We ran HSE06 on an In atom occupying a Si lattice site (In_Si) (site 8 of 8) in Ti3W2Hf3Si8 [Pm] (substituted fraction x = 1/16) (remark: doubtful: the cells may differ in a second way, such as a distortion that only some of them made, so their differences needn't come from the stated change) and found that its density of states within about 0.4 eV of the Fermi level is 0.352 states/eV per atom.
When an Ir atom occupying a Pt lattice site (Ir_Pt) in fluorite-type platinum dialuminide (substituted fraction x = 1/8) is calculated with HSE12s, the density of states within about 0.4 eV of the Fermi level is 0.347 states/eV per atom.
When a substitutional Cd impurity (Cd_Au) in gold (Au) (substituted fraction x = 1/27) is calculated with r²SCAN+SOC (remark: doubtful), the density of states within about 0.4 eV of the Fermi level is 0.311 states/eV per atom.
When TaVCo [Ima2] is calculated with r²SCAN, the density of states within about 0.4 eV of the Fermi level is 1.019 states/eV per atom and the energy of mixing from Ta2Co and V2Co in the I4/mcm structure is 29.59 meV/atom.
We ran HSE06 on a neutral P monovacancy (V_P) (site 2 of 4) in NbTa3P4 [Pmm2] (supercell of 32 atoms) and found that its density of states within about 0.4 eV of the Fermi level is 0.216 states/eV per atom.
When a neutral Ge vacancy (next to 2 Ge, 2 Pd and 4 Pt) in Pt7PdGe3Si5 [Pm] (32-atom cell) is calculated with rev-vdW-DF2, the density of states within about 0.4 eV of the Fermi level is 0.253 states/eV per atom.
We ran HSE06 on MoTi11Se16 [Pm] and found that its density of states within about 0.4 eV of the Fermi level is 0.384 states/eV per atom.
When neutral interstitial C (C_i) in MoTa8 [I4/mmm] (supercell of 27 atoms) is calculated with OFR2 (remark: doubtful), the density of states within about 0.4 eV of the Fermi level is 1.059 states/eV per atom.
We ran PBEsol on Mn substituting for Pd (4-fold site) in Pd6Ge2S [P-62m] (8.33% Mn) and found that its density of states within about 0.4 eV of the Fermi level is 0.405 states/eV per atom, its spin polarisation near the Fermi level is -11.29 %, its net spin moment of the cell is 1.482 μB and its largest spin moment on one atom is 1.940 μB.
We ran AM05 on Sn substituting for Mg in Mg6Si2N [Fm-3m] (1 in 48) and found that its density of states within about 0.4 eV of the Fermi level is 0.313 states/eV per atom.
When a neutral Ga-on-Nb antisite (Ga_Nb) in GaZn2Nb [P4/mmm] (supercell of 32 atoms) is calculated with LDA (VWN), the density of states within about 0.4 eV of the Fermi level is 0.246 states/eV per atom.
When NbTaHf [P4/nmm] is calculated with LDA, the density of states within about 0.4 eV of the Fermi level is 1.468 states/eV per atom.
When Co2In3 [P-3m1] is calculated with HSE06, the density of states within about 0.4 eV of the Fermi level is 0.364 states/eV per atom, the spin polarisation near the Fermi level is -40.39 % and the largest spin moment on one atom is 1.785 μB.
When Sn3NiSr [I4mm] is calculated with r²SCAN+SOC, the density of states within about 0.4 eV of the Fermi level is 0.334 states/eV per atom.
We ran PBEsol on Pt2Yb [Fd-3m] and found that its density of states within about 0.4 eV of the Fermi level is 4.399 states/eV per atom.
We ran HSE06 on ZrMnCuS4 [Imma] and found that its density of states within about 0.4 eV of the Fermi level is 0.208 states/eV per atom, its spin polarisation near the Fermi level is 96.98 % and its largest spin moment on one atom is 4.158 μB.
We ran optB88-vdW on a neutral Au monovacancy (V_Au) in Al7AuLa2 [P4mm] (supercell of 40 atoms) and found that its density of states within about 0.4 eV of the Fermi level is 0.388 states/eV per atom.
We ran PBEsol on Mo substituting for Fe (next to 4 Fe, 3 Ni and 5 Pt) in Fe5Pt4Ni4 [P-1] (1 in 10) (remark: doubtful) and found that its density of states within about 0.4 eV of the Fermi level is 1.099 states/eV per atom, its spin polarisation near the Fermi level is -36.84 %, its net spin moment of the cell is 29.5 μB and its largest spin moment on one atom is 2.818 μB.
When a Sb atom occupying a Ge lattice site (Sb_Ge) (next to 1 Ge and 3 Si) in Ge3Si7C2 [P3m1] (substituted fraction x = 1/12) is calculated with HSE06, the density of states within about 0.4 eV of the Fermi level is 0.092 states/eV per atom.
We ran SOGGA on a neutral Zr monovacancy (V_Zr) (site 1 of 7) in Zr7C3N4 [Cm] (supercell of 42 atoms) and found that its density of states within about 0.4 eV of the Fermi level is 0.254 states/eV per atom.
When neutral interstitial N (N_i) in NaCl-type hafnium monocarbide (supercell of 54 atoms) is calculated with vdW-DF-cx, the density of states within about 0.4 eV of the Fermi level is 0.177 states/eV per atom.
When a neutral Mg-on-Mn antisite (Mg_Mn) in Pd3MnMg2 [P-3m1] (supercell of 36 atoms) is calculated with PBEsol (remark: not the ground state), the density of states within about 0.4 eV of the Fermi level is 0.443 states/eV per atom, the spin polarisation near the Fermi level is -19.67 %, the net spin moment of the cell is 21.72 μB and the largest spin moment on one atom is 3.942 μB.
When Zr3C2O [C2/m] is calculated with r²SCAN+rVV10, the density of states within about 0.4 eV of the Fermi level is 0.254 states/eV per atom.
We ran HSE06 on Pt substituting for Cu in MgTiCu4In2 [P4/mmm] (1 in 16) and found that its density of states within about 0.4 eV of the Fermi level is 0.274 states/eV per atom.